formula  symmetry  system  functional  remark  result
wurtzite GaN  P63mc  Mn on Ga's site next to a vacancy of Ga, charge +2, spin 5/2, about Cs symmetry, nucleus: Ga with 4 N at 1.93 to 1.94 Å, 4.53 Å from the atom with the most spin, mean of 2 alike  DFT-HSE06  a state with opposed spins is lower; the ground state is unsure  ⁶⁹Ga quadrupole coupling constant 10.0 MHz; η 0.29; spin density integrated over the atom's Voronoi cell -0.004 electrons; net s-electron spin within the atom's projector augmented-wave sphere -0.006 electrons; p-orbital spin population in the atom's PAW sphere -0.011 electrons; d-orbital spin population in the atom's PAW sphere 0.010 electrons
beta-gallium oxide  No. 12  S_O center, charge +3, spin 1/2, on the O site with 3 Ga at a mean 1.91 Å, about C1 symmetry, nucleus: Ga with 5 O at 1.88 to 2.03 Å, 2.92 Å from the atom with the most spin  DD-PBE0 on HSE06 geometries  this charge is never the stable one  ⁶⁹Ga quadrupole coupling constant 21.9 MHz; spin density integrated over the atom's Voronoi cell 0.004 electrons